{"formula": "Ni3Mg9La", "sg": "C2/m, monoclinic", "xc": "DFT-r2SCAN", "shortest Mg–Ni bond length [Å]": 2.70, "shortest La–Mg bond length [Å]": 3.32}
{"formula": "AlGa2AgSc4", "sg": "R-3m, rhombohedral", "xc": "DFT-r2SCAN", "Sc 3d orbital occupancy per atom": 1.9, "occupied Sc 3d band center relative to the Fermi level [eV]": -1.87, "Ag 4d orbital occupancy per atom": 9.7, "occupied Ag 4d band center relative to the Fermi level [eV]": -5.43, "Ga 4s orbital occupancy per atom": 1.3, "occupied Ga 4s band center relative to the Fermi level [eV]": -6.70}